Computed values

3C-SiC (F-43m), Mn on C's site, charge +1, 2 unpaired electrons, Mn relaxed off the site, like an interstitial beside a vacancy | r2SCAN meta-GGA | on-site force constant of Mn along the softest direction: 8.5 eV/Å² | on-site force constant of Mn along the intermediate principal axis: 24.7 eV/Å² | maximum principal value of the onsite force-constant tensor Φii of the manganese atom: 24.7 eV/Å²
zinc-blende GeSi, point defect Mn(Ge), ordered model, neutral, 3 unpaired electrons | DFT (PBEsol) (remark: rough, as its electronic state depends on the k-points) | on-site force constant of Mn along the softest direction: 9.5 eV/Å² | on-site force constant of Mn along the intermediate principal axis: 9.5 eV/Å² | maximum principal value of the onsite force-constant tensor Φii of the manganese atom: 11.4 eV/Å²